DFT results

Formula & Case & Method & Wiberg bond order of the W–O(carboxyl) bond & Wiberg bond order of the W–N(amine) bond & Lowest Wiberg bond index (WBI) among the tungsten–oxo bonds & Largest W=O Wiberg bond index & Lowest W–OH Wiberg bond index & Highest Wiberg bond index (WBI) between W and a hydroxide ligand \\
\hline
[WO$_{2}$(C$_{2}$H$_{4}$NO$_{2}$)(OH)$_{2}$]− in water & distorted octahedral, singlet, ligand bound by 1 amine N and 1 carboxyl O; ligand, in any protonation state: glycinate & ωB97M-V/SMD//B3LYP-D4 with no outer waters & 0.33 & 0.26 & 1.56 & 1.62 & 0.71 & 0.72 \\